Simulation summary

crystal	space group	functional	result
La18Co28In3	I4/mmm	DFT-r2SCAN	average Bader charge of La 1.13 e; average Bader charge of Co -0.59 e; average Bader charge of In -1.27 e
orthorhombic Zr7Ni10	Cmce	DFT-r2SCAN	average Bader charge of Zr 1.48 e; average Bader charge of Ni -1.04 e
La10Si3Sb3	P-62m	DFT-r2SCAN	average Bader charge of La 1.14 e; average Bader charge of Si -1.97 e; average Bader charge of Sb -1.80 e
LaRh3P2	C2/m	DFT-r2SCAN	average Bader charge of La 1.60 e; average Bader charge of Rh -0.25 e; average Bader charge of P -0.42 e
CsK2Te2	P2_1/m	r2SCAN+rVV10	average Bader charge of Cs 0.77 e; average Bader charge of K 0.77 e; average Bader charge of Te -1.15 e
K3FeAs2O6	P-3m1	r2SCAN+U	average Bader charge of K 0.84 e; average Bader charge of Fe 1.99 e; average Bader charge of As 1.66 e; average Bader charge of O -1.30 e
Bi4O5I2	P2_1	DFT-r2SCAN	average Bader charge of Bi 1.87 e; average Bader charge of O -1.24 e; average Bader charge of I -0.64 e
Sr2Au3Al4Ge	P-4m2	DFT-r2SCAN	average Bader charge of Sr 1.39 e; average Bader charge of Au -2.50 e; average Bader charge of Al 1.50 e; average Bader charge of Ge -1.30 e
Sr2EuSe3	P-3m1	r2SCAN+rVV10	average Bader charge of Sr 1.50 e; average Bader charge of Eu 1.46 e; average Bader charge of Se -1.48 e
LaGeF7	P2_1/c	DFT-r2SCAN	average Bader charge of La 2.45 e; average Bader charge of Ge 2.83 e; average Bader charge of F -0.75 e
Pd13Ag3	Amm2	DFT-r2SCAN	average Bader charge of Pd -0.03 e; average Bader charge of Ag 0.15 e
ZrCoIn	Pmma	DFT-r2SCAN	average Bader charge of Zr 1.39 e; average Bader charge of Co -1.05 e; average Bader charge of In -0.34 e
Ti5Rh4Ga	P4/mmm	DFT-r2SCAN	average Bader charge of Ti 1.36 e; average Bader charge of Rh -1.47 e; average Bader charge of Ga -0.92 e
MgFe2I8	C2/m	r2SCAN+U+rVV10	average Bader charge of Mg 1.68 e; average Bader charge of Fe 1.14 e; average Bader charge of I -0.49 e
K2CaMgBr6	P21/c	r2SCAN+rVV10	average Bader charge of K 0.85 e; average Bader charge of Ca 1.56 e; average Bader charge of Mg 1.72 e; average Bader charge of Br -0.83 e
Ca2Ni16Zn	R3m	DFT-r2SCAN	average Bader charge of Ca 1.37 e; average Bader charge of Ni -0.19 e; average Bader charge of Zn 0.32 e
Hf2Rh3Zn	P-3m1	DFT-r2SCAN	average Bader charge of Hf 1.71 e; average Bader charge of Rh -1.22 e; average Bader charge of Zn 0.23 e
InIrSe3	P3	DFT-r2SCAN	average Bader charge of In 1.19 e; average Bader charge of Ir 0.23 e; average Bader charge of Se -0.47 e
HgP15	P-1	r2SCAN+rVV10	average Bader charge of Hg 0.17 e; average Bader charge of P -0.01 e
Zr2CO	R-3m	DFT-r2SCAN	average Bader charge of Zr 1.88 e; average Bader charge of C -2.24 e; average Bader charge of O -1.52 e
Ba2SrIn2	C2/m	DFT-r2SCAN	average Bader charge of Ba 0.99 e; average Bader charge of Sr 1.21 e; average Bader charge of In -1.59 e
MnFe2PtN	P4/mmm	DFT-r2SCAN	average Bader charge of Mn 1.07 e; average Bader charge of Fe 0.89 e; average Bader charge of Pt -1.28 e; average Bader charge of N -1.56 e
CaY3Pd12	P4/mmm	DFT-r2SCAN	average Bader charge of Ca 1.33 e; average Bader charge of Y 1.74 e; average Bader charge of Pd -0.55 e
C10H18MnN2O8	P2_1/c	r2SCAN+rVV10	average Bader charge of N -1.31 e; average Bader charge of H 0.20 e; average Bader charge of Mn 1.60 e; average Bader charge of C 0.77 e; average Bader charge of O -1.28 e
RhPdZn2	Fm-3m	DFT-r2SCAN	average Bader charge of Rh -0.50 e; average Bader charge of Pd -0.45 e; average Bader charge of Zn 0.48 e
BaPdScSe3	Pnma	r2SCAN+rVV10	average Bader charge of Ba 1.42 e; average Bader charge of Pd -0.05 e; average Bader charge of Sc 1.79 e; average Bader charge of Se -1.06 e
Ti5Ge2As2	Cmce	DFT-r2SCAN	average Bader charge of Ti 1.27 e; average Bader charge of Ge -1.53 e; average Bader charge of As -1.64 e
LaAu2Ga2	I4/mmm	DFT-r2SCAN	average Bader charge of La 1.64 e; average Bader charge of Au -0.94 e; average Bader charge of Ga 0.12 e
KNiPuS3	Cmcm	DFT-r2SCAN	average Bader charge of K 0.84 e; average Bader charge of Ni 0.53 e; average Bader charge of Pu 1.85 e; average Bader charge of S -1.07 e
Zn7Ga4Al	P-3m1	DFT-r2SCAN	average Bader charge of Zn -0.04 e; average Bader charge of Ga -0.07 e; average Bader charge of Al 0.56 e
PdTiO4	Cmmm	DFT-r2SCAN	average Bader charge of Pd 1.62 e; average Bader charge of Ti 2.37 e; average Bader charge of O -1.00 e
CaCePt2As2	P-3m1	DFT-r2SCAN	average Bader charge of Ca 1.47 e; average Bader charge of Ce 1.71 e; average Bader charge of Pt -1.01 e; average Bader charge of As -0.58 e